First-principles data

r²SCAN+rVV10 run on orthorhombic K2PdBrF3 (Amm2, No. 38) finished: crystallographic density Dx = 3.92 g/cc, energy above the convex hull of competing phases = 0 meV per atom, E_coh = 3.63 eV per atom
DFT (r2SCAN) run on tetragonal LuBiTa2O8 (lutetium bismuth tantalum oxide) (I-4, No. 82) finished: crystallographic density Dx = 9.59 g/cc, energy above the convex hull of competing phases = 50 meV per atom, E_coh = 6.70 eV per atom
r²SCAN+U run on monoclinic cobalt(III) oxide (Pm, No. 6) finished: crystallographic density Dx = 5.70 g/cc, energy above the convex hull of competing phases = 174 meV per atom; vs experiment: Co2O3 (phase not stated): density = 5.18 g/cm³ (288 to 298 K)
DFT (r2SCAN) run on tetragonal NiOs2Ir2 intermetallic (I4/mmm, No. 139) finished: crystallographic density Dx = 20.29 g/cc, energy above the convex hull of competing phases = 69 meV per atom, E_coh = 6.97 eV per atom, density of states at the Fermi level = 0.98 per eV per atom
DFT (r2SCAN) run on orthorhombic tin tetraborate (Pmn21, No. 31) finished: crystallographic density Dx = 4.44 g/cc, energy above the convex hull of competing phases = -1 meV per atom, E_coh = 6.36 eV per atom; vs experiment: density = 4.44 g/cm³ (β, calculated from X-ray cell)
DFT (r2SCAN) run on orthorhombic KAgFeTe2 (potassium silver iron telluride) (Cmme, No. 67) finished: crystallographic density Dx = 5.25 g/cc, energy above the convex hull of competing phases = -5 meV per atom, E_coh = 3.11 eV per atom
DFT (PBE) run on LiOsO4 (I-4) finished: crystallographic density Dx = 2.83 g/cc, energy above the convex hull of competing phases = 24 meV per atom, E_coh = 5.04 eV per atom, density of states at the Fermi level = 0.96 per eV per atom
r²SCAN+rVV10 run on orthorhombic BBO (Pbcn, No. 60) finished: crystallographic density Dx = 3.83 g/cc, E_coh = 6.66 eV per atom; vs experiment: BaB2O4 (β, R3c): density = 3.849 g/cm³
DFT (r2SCAN) run on orthorhombic Cs3LiPb4 intermetallic (Cmcm, No. 63) finished: crystallographic density Dx = 5.94 g/cc, E_coh = 2.27 eV per atom
DFT (r2SCAN) run on hexagonal Ir3BeB2 (iridium beryllium boride) (P63/mmc, No. 194) finished: crystallographic density Dx = 15.70 g/cc, E_coh = 6.52 eV per atom, density of states at the Fermi level = 0.38 per eV per atom
r²SCAN+rVV10 run on orthorhombic K3TaS4 (potassium tantalum sulfide) (Pnma, No. 62) finished: crystallographic density Dx = 3.09 g/cc, energy above the convex hull of competing phases = -197 meV per atom, E_coh = 4.41 eV per atom
r²SCAN+U run on tetragonal Tl2AgFeF6 (thallium silver iron fluoride) (P4/m, No. 83) finished: crystallographic density Dx = 6.86 g/cc, energy above the convex hull of competing phases = 22 meV per atom